[r2SCAN+rVV10] isolated AlN(10-10) slab of 2 cation planes built from the P6_3mc wurtzite phase, unpassivated (remark: this method missed its lab check; it may have no barrier to the lower form; only metastable): surface relaxation of the metal-layer spacing d_1,2 compared with the bulk crystal (first layer outermost, mean of both surfaces) = -5.5 %
[rev-vdW-DF2] CHCNH2 on the mixed nickel/silicon-terminated NiSi (111) surface (remark: this method missed its lab check on binding energies): adsorption free energy in the harmonic approximation at 200 °C and 10 Pa = -1.77 eV, adsorption free energy in the harmonic approximation at 300 °C and 10 Pa = -1.49 eV, adsorption free energy in the harmonic approximation at 400 °C and 10 Pa = -1.20 eV
[HSE06 on r2SCAN+rVV10 geometries] planar-constrained hexagonal h-Al0.67Sc0.33N with 8.33% of the cations replaced by La, in-plane lattice fixed to that of wurtzite (0001) at -1% biaxial strain, one Al28Sc16La4N48 special quasirandom structure (remark: this method missed its lab check): computed Eg (counting any defect levels) = 2.17 eV
[DFT-PBEsol] rutile TiO2 with 1 Pb for Ti and 1 O vacancy in 12 formula units, lowest arrangement found, stress-free, space group Pm, the ideal rutile cell's axes a ≤ b (remark: the same calculation in PBEsol on the r2SCAN+rVV10 structure missed its lab check; the rutile cell is partly reconstructed; the rutile cell can't hold a distortion that may lower it): high-frequency dielectric constant along a = 6.75, ion-clamped dielectric constant along b = 6.75, clamped-ion dielectric constant in the c direction = 7.79